Q: What does DFT (r2SCAN) give for a FeRh₃(111) slab (Pm3̄m, cubic)?
A: The E_surf is 2.12 J m-2.

Q: What does DFT (r2SCAN) give for KZr₃P₂S₂ (R3̄m, rhombohedral)?
A: The shear modulus is 49.6 GPa and the Young modulus is 125 GPa.

Task: estimate the r²SCAN+U result for CrTaMo₂O₁₀ (P2₁/m, monoclinic).
Answer: maximum local moment m_max 2.36 μB, saturation magnetization 0.00 T and energy by which FM order is favored over the best competing order -1.8 meV per magnetic atom

Q: What does DFT (r2SCAN) give for RbNb₅O₁₃ (Pbcm, orthorhombic)?
A: The computed smallest direct band-gap energy E_g,dir is 3.00 eV.

Task: estimate the DFT (r2SCAN) result for BaLaZr₃Ru₂SnS (P4/nmm, tetragonal) (remark: the magnetic order is undecided).
Answer: maximum local moment m_max 0.27 μB, saturation magnetization 0.00 T, magnitude of the spin polarization at the Fermi level 0.00 % and energy by which FM order is favored over the best competing order -3 meV per magnetic atom

Task: estimate the r²SCAN+rVV10 result for Ge₅Nb₁₂SiTe₂₄ (P1̄, triclinic).
Answer: shear modulus 25 GPa and Young modulus 62 GPa

Task: estimate the r²SCAN+rVV10 result for a BaPdGa₆(102) slab (P4/mmm, tetragonal).
Answer: workfunction 4.01 eV

Q: What does hybrid DFT (HSE06) give for Cs₃NbTe₄ (Pnma, orthorhombic)?
A: The net spin moment is 0.00 Bohr magnetons per atom.

Q: What does DFT (r2SCAN) give for Ga(NH₂)F₂ (Cc, monoclinic)?
A: The vertical energy gap from the conduction band edge to the next band up is 4.40 eV, the minimum VB1–VB2 splitting over states near the VBM is 0.61 eV, the lowest hole effective mass in any crystal direction is 1.15 mₑ, the hole effective mass in the heaviest direction is 20.31 mₑ, the absolute VBM offset between spin channels is 0.00 eV and the vertical energy spacing from the valence band edge to the next band below is 0.73 eV.

Q: What does DFT (r2SCAN) give for TaNbC (Pnma, orthorhombic)?
A: The shear modulus is 146 GPa and the Young modulus is 369 GPa.

Task: estimate the DFT (r2SCAN) result for Co4GeP3 (P21/m).
Answer: mean atomic volume 11.6 Å³/atom

Q: What does DFT (r2SCAN) give for MgGa₃Te₄ (P3̄m1, trigonal)?
A: The bulk modulus K is 34 GPa.

Q: What does r²SCAN+rVV10 give for RbHf₄N₅ (R3̄m, rhombohedral)?
A: The net spin moment is 0.00 Bohr magnetons per atom.

Q: What does HSEsol give for Mg₁₆Cd₇Sb₂Te₂₃ (P1, triclinic)?
A: The enthalpy of formation is -0.80 eV/atom.

Q: What does hybrid DFT (HSE06) give for Cd₃ZnO₄ (Pmn2₁, orthorhombic)?
A: The mean atomic volume is 15.1 Å³/atom.

Q: What does DFT (r2SCAN) give for Sr2Sc7Hf2In3C3O2 (P4mm)?
A: The net spin moment is 0.00 Bohr magnetons per atom.

Task: estimate the r²SCAN+rVV10 result for CaY2Sb2Te (I4/mmm).
Answer: bulk modulus K 57 GPa

Task: estimate the r²SCAN+D4 result for a (11̄0)-oriented surface of (C₁₆H₁₇ONSe)(C₁₆H₁₇O₂N) (P1, triclinic).
Answer: E_surf 0.14 J m-2

Task: estimate the DFT-PBEsol result for La₃SnN (R3̄m, rhombohedral).
Answer: mean atomic volume 25.6 Å³/atom

Q: What does DFT (r2SCAN) give for Cs2Zn3S4 (Ibam)?
A: The net spin moment is 0.00 Bohr magnetons per atom.

Task: estimate the DFT (r2SCAN) result for the (110) surface of ThPdSn (F-43m).
Answer: E_surf 1.43 J m-2

Q: What does r²SCAN+rVV10 give for TlGa(SO₄)₂F₂ (P2₁/c, monoclinic)?
A: The shear modulus is 25 GPa and the Young modulus is 64 GPa.

Task: estimate the r²SCAN+rVV10 result for Na₂C₁₂(BH₄) (P3m1, trigonal).
Answer: enthalpy of formation -0.12 eV/atom

Q: What does DFT (r2SCAN) give for the (100) surface of GeSi2C3 (Cmc21)?
A: The E_surf is 2.67 J m-2.

Q: What does DFT (r2SCAN) give for Pt₄AlSnGe₂ (Cmc2₁, orthorhombic)?
A: The enthalpy of formation is -0.63 eV/atom.

Task: estimate the DFT (r2SCAN) result for Ag₃Zn₂TaO₆ (C2/m, monoclinic).
Answer: bulk modulus K 134 GPa

Task: estimate the DFT (r2SCAN) result for Nb₁₀ZnAl₄ (P4₂/mnm, tetragonal).
Answer: mean atomic volume 16.9 Å³/atom

Q: What does DFT (r2SCAN) give for Cu₃Tl₂Sn (P6/mmm, hexagonal)?
A: The calculated density is 10.00 g/cc, the decomposition energy (negative if stable) is 192 meV per atom, the cohesive energy is 2.99 eV/atom and the electronic density of states at the Fermi level N(E_F) is 0.37 per eV per atom.

Task: estimate the HSE06 with spin-orbit coupling result for SrSnAs2 (R-3m).
Answer: computed bandgap 0.00 eV

Task: estimate the r²SCAN+rVV10 result for MgScInS₄ (Imma, orthorhombic).
Answer: enthalpy of formation -1.55 eV/atom

Q: What does the study of a defect (r²SCAN, along one configuration coordinate) give for P on S's site in Li2HgAl2S5 (C2)?
A: The room-temperature linewidth of the acceptor emission band is 0.39 eV and the defect Huang-Rhys factor S is 12.6.

Q: What does DFT (r2SCAN) give for Ca₂₃PbW₇PoO₄₈ (P1̄, triclinic)?
A: The bulk modulus K is 129 GPa.